Computed values

crystal; case; theory; remark; +3/+1 trap level above the valence band edge of amorphous In3GaZn2O8 [eV]
near-interface Al_In plus H in an a-Al2O3/a-In3GaZn2O8 stack; 0.1 Å into the amorphous Al2O3 from interface 1; r2SCAN; "one site in one model; one charge is only metastable; the glass itself may hold the carrier; includes a wider rearrangement of the stack; involves a charge at which the stack's own anions bond to each other; the same calculation in HSE06 missed its lab check"; -0.24